α-quartz SiO2 (P3221), Mg on Si's site next to interstitial H, in its lowest form at each charge
functional: DD-r2SCAN
remark: the supercell may bias an open shell's anisotropy; not checked against measurements
lowest principal value of the elastic dipole (positive if it expands the crystal) (charge 0): 0.8 eV
middle principal value of the elastic dipole (positive if it expands the crystal) (charge 0): 4.2 eV
highest principal value of the elastic dipole (positive if it expands the crystal) (charge 0): 10.7 eV

β-Si3N4 (P6_3/m), point defect Al(i), charge +3
functional: HSE06 (partly with r2SCAN force constants) + T-matrix
remark: not checked against measurements; the defect's scattering is probably a little low; a charged defect's resonance can depend on the cell's size; this method makes the pure crystal's conductivity far too high
lowest resonant phonon-scattering frequency (sharp or broad, from the scattering phase shifts): 3.9 THz

OH-functionalized amorphous InGaZnO4 (6.9 groups/nm²), reaction O-H* + SiMe3(NHSiMe3) → O-SiMe3* + SiMe3(NH2) (first ligand exchange), 1.16 nm² cell
functional: r2SCAN+rVV10
remark: one patch of a glass that a learned potential made; charges from the smooth valence density
Bader charge of the reacting O atom at the transition state: -1.29 e
Bader charge of the reacting H atom at the transition state: 0.52 e
Bader charge of the reacting Si atom at the transition state: 2.85 e
Bader charge of the reacting N atom at the transition state: -1.78 e

amorphous In-Ga oxide (In:Ga = 1:1), O atom (bonded to 2 In and 1 Ga; 3.80 Å from the defect) at an O vacancy holding one H (charge +1; as H on metal; the missing O was bonded to 2 In and 2 Ga; nearest metals Ga at 2.1 Å, In at 2.2 Å, Ga at 2.4 Å, In at 2.9 Å and In at 3.4 Å)
functional: r2SCAN meta-GGA
remark: such values missed their lab check; a learned potential made the glass; the structure isn't a minimum in HSE06
quadrupole coupling C_Q of ¹⁷O: 5.61 MHz
field-gradient asymmetry η: 0.23

gaseous SFBr, name: bromofluorosulfur
functional: G0W0@ωB97X-D3(BJ)//ωB97X-D3(BJ)
remark: not checked against measurements
binding energy of occupied level 7 (counted from the highest, with levels of like energy grouped): 22.5 eV
binding energy of occupied level 8 (counted from the highest, with levels of like energy grouped): 26.3 eV
binding energy of occupied level 9 (counted from the highest, with levels of like energy grouped): 38.1 eV

zincblende SiC, point defect Ir(Si), net spin 0 μB at charge +1 and 1 μB at charge 0
functional: HSE06 hybrid DFT
mass-weighted displacement ΔQ between the charge states (+1/0): 0.70 amu^½ Å
largest displacement of an atom between the charge states (+1/0): 0.06 Å

tetragonal Ru2Al3 (I4/mmm), point defect Si(Ru)
functional: RPBE on r2SCAN geometries
remark: not checked against measurements; may not be converged with the cell's size
solution energy (against bulk Si and bulk Ru): 2.03 eV

monoclinic HfO2, (C(O)–La(Hf)) defect complex, on the O site with 3 Hf neighbours at a mean 2.08 Å, net spin 1 μB at charge +2 and 2 μB at charge +1, in a metastable form at charge +1
functional: DD-r2SCAN
remark: it has rearranged away from the named sites; one charge is never the lowest (negative U); the host also self-traps holes; such values missed their lab check
emission width at 0 K (hole capture at charge +1): 0.51 eV

pristine Mo(110), C atom (bonded to H and 2 C, and to Mo of the surface; one of 2 alike) of intact adsorbed Pt(MeCp)Me3, coverage 0.89 per nm²
functional: r2SCAN on r2SCAN+rVV10 geometries
remark: partly dissociated, with a bond stretched by over 18%
range of the initial-state C 1s shifts over the like atoms (highest less lowest): 0.05 eV

a 6-atom Ta cluster on bare rutile TiO2(110), lowest heaped or upright form
functional: r2SCAN+rVV10
remark: depends on the slab's thickness
shortest Ta-Ta distance within the cluster: 2.55 Å
shortest distance to a surface O atom: 1.90 Å
net Bader charge on the cluster: 4.17 e
net Hirshfeld spin moment on the cluster: 0.0 μB
adhesion energy against the free cluster frozen in this shape (positive if bound): 17.17 eV

amorphous CaMgSi2O6, reaction Si-O + NH3 → Si-NH2 + H-O of one molecule with one Si-O bond, at one 1.68 Å bond picked as typical, with the attacked Si bonded to 4 O, and the leaving O to 2 Si and 1 Mg at angles of 96° and 126° to the bond
functional: transition-state theory on r2SCAN+rVV10
remark: not checked against measurements; a learned potential made the glass; other bonds change too; the search is unsure in glasses with a metal; rough, as the saddle's unstable mode wasn't resolved; includes a lasting rearrangement of the glass; no tunnelling or back reaction
log10 of the rate per bond in s⁻¹ (in equilibrium with the gas at 1 bar, 400 °C): -10.4
log10 of the rate per bond in s⁻¹ (in equilibrium with the gas at 1 bar, 900 °C): -3.9

gas-phase formation of Ti(CH3O)3F and HF from Ti(CH3O)2F2 and CH3OH by protonolysis
functional: PW6B95-D3(BJ)//ωB97X-D3(BJ)
remark: the same calculation in ωB97M-V missed its lab check on transition metals' reaction enthalpies
reaction enthalpy at 298 K: 38.5 kJ/mol

reaction Ru(cymene)(tmm)* → Ru(CH2C(CH)CH2)(cymene)* + H* on Ru(0001) precovered with 1.9 tmm per nm², 1.59 nm² cell, cymene: p-cymene, tmm: trimethylenemethane
functional: optB88-vdW//rev-vdW-DF2
remark: the same calculation in rev-vdW-DF2 missed its lab check on clean surfaces' barriers; the barrier may be too low, as DFT didn't follow the whole path; any barrier to entering the layer is left out
energy of the transition state relative to the gas-phase reactant: -0.62 eV

bare Al(111), reaction SiCl4 → SiCl3* + Cl* (dissociative adsorption), 1.10 nm² cell
functional: rev-vdW-DF2//r2SCAN+rVV10
remark: r2SCAN+rVV10 missed its lab check on barriers
activation barrier (from the adsorbed state): 0.69 eV
transition-state energy (relative to the separated reactants): 0.32 eV
reverse barrier: 1.52 eV
overall barrier (largest rise from any state to a later one): 0.69 eV

aqueous reaction Si(NHSiH3)(NH2)2-NH2 + HF + HCl (Si–N cleavage, silicon nitride cluster model), 3 further explicit waters, etchant at 1 mol/L, its parts already together, associative path
functional: ωB97M-V/SMD//B3LYP-D4
remark: this method missed its lab check; the change with temperature is unreliable; ωB97M-V's Si-N barriers are far below those from measured etch rates
Gibbs energy barrier at 80 °C (largest rise from the reactants or any minimum reached first): 29.4 kJ/mol
log10 of the Eyring rate per bond in s⁻¹ (80 °C, 1 mol/L of preassociated etchant): 8.5

rutile SnO2 (P4_2/mnm), point defect S(i), in the lowest form on its migration path
functional: HSE06 hybrid DFT
remark: a rival form or path lies close; not checked against measurements
lowest principal value of the elastic dipole (positive if it expands the crystal) (charge +2, Fermi level at the valence band top): 18.0 eV
middle principal value of the elastic dipole (positive if it expands the crystal) (charge +2, Fermi level at the valence band top): 21.8 eV
highest principal value of the elastic dipole (positive if it expands the crystal) (charge +2, Fermi level at the valence band top): 29.6 eV

the reaction Rh(CH2CHCHCH2)(Cp)* → Rh(Cp)* + CH2CHCHCH2* on Rh(111) precovered with 1.9 (Cp) per nm², 1.57 nm² cell
functional: r2SCAN+rVV10//rev-vdW-DF2
remark: the same calculation in rev-vdW-DF2 missed its lab check on clean surfaces' barriers; an adsorbate's ring lies on the surface, and has nearly left its metal; an adsorbed state may be short-lived; the barrier may be too high, as the path starts above the reactants' lowest state; DFT didn't follow the whole path; the slab's lower magnetic state isn't used
activation barrier from the adsorbed reactant: 1.24 eV

As in place of one Ti atom 1.0 Å below the Si-terminated C49-TiSi2(021) surface, axes a < c < b, As relaxes off the site
functional: rev-vdW-DF2
remark: this method missed its lab check on pure metals; the real surface would probably be partly covered by its own adatoms; reference state: metastable, as a structure with a displaced host atom lies lower
segregation energy (from the like site 4.5 Å deep, negative if this site is favored): -1.86 eV

a single W adatom on Ta(110) with Mg in a quarter of its top layer
functional: transition-state theory on PBEsol with r2SCAN+rVV10's prefactor
remark: not checked against measurements; the adatom is metastable, as it's lower once it enters or rearranges the surface; the added element's arrangement is assumed; the prefactor is assumed, and may be tenfold off
rate per path of exchange with a surface atom (25 °C): 0.0029 s⁻¹
rate per path of exchange with a surface atom (100 °C): 3.1 s⁻¹
rate per path of exchange with a surface atom (250 °C): 9000 s⁻¹
rate per path of exchange with a surface atom (400 °C): 740000 s⁻¹

gas-phase dissociation MnCp(CO)(OH2)⁻ (in loosely held pieces) → Mn(CO)(OH2)⁻ (as loosely held pieces) + Cp
functional: ωB97M-V//ωB97X-D3(BJ)
remark: not checked against measurements; spin-contaminated; a ground state's spin is unsure
dissociation energy at 0 K: 3.28 eV

wurtzite AlN with Mg on 37.5% of the cation sites and Mo on 12.5% of the cation sites, stress-free, one quasi-random Al24Mg18Mo6N48 cell, uniform polarization reversal through the layered hexagonal structure
functional: DFT (PBEsol)
remark: not checked against measurements; an electronic state is unsure; a structure has almost no gap, so the k-mesh may be too coarse; a structure wasn't relaxed in its final electronic state; sensitive to the k-mesh or electronic state
switching barrier: 26.1 meV per formula unit
energy of the reversed state relative to the start, with the dopants left in place: 23.3 meV per formula unit

zinc-blende GaAs (F-43m), Os on Ga's site, charge 0, spin 1/2, about C3v symmetry, nucleus: Ga with 4 As at 2.45 Å, 7.96 Å from the atom with the most spin, mean of 3 alike
functional: DD-PBE0 on HSE06 geometries
remark: sensitive to the k-mesh
net spin on the atom (in its Voronoi cell): 0.006 electrons

amorphous In-Ga-Zn-O (In:Ga:Zn = 2:1:2), O atom (bonded to 1 Ga and 3 Zn; 3.14 Å from the defect) at an O vacancy holding one H (charge +1; as H on metal; the missing O was bonded to 1 Ga and 3 Zn; nearest metals Zn at 2.0 Å, Zn at 2.2 Å, Ga at 2.3 Å, Zn at 2.7 Å and Zn at 3.3 Å)
functional: r2SCAN meta-GGA
remark: such values missed their lab check; a learned potential made the glass; the sign means little, as η is near 1
quadrupole coupling C_Q of ¹⁷O: -2.95 MHz
field-gradient asymmetry η: 0.98

orthorhombic Si2CN4 (Aea2), point defect K(Si)
functional: HSE06 hybrid DFT
emission width at 300 K (electron capture at charge -2): 0.80 eV